Calculated properties

| compound | case | method | remark | ⁶⁷Zn quadrupole coupling C_Q (eQV_zz/h) [MHz] |
|---|---|---|---|---|
| melt-quenched amorphous InGaZnO4 (quench rate 270 K/ps) | Zn atom (bonded to 4 O at 1.94 to 2.08 Å), undefected host, quenched structure no. 1 | HSE06 on r²SCAN geometries | such values missed their lab check; a learned potential made the glass | 18.1 |